Calculated properties

Formula & Space group & System & Method & net magnetic moment μ [μB per atom] \\
\hline
CoNiCu & P3m1 & -3% uniaxial strain along [1-100], other dimensions held & PBEsol & 0.72 \\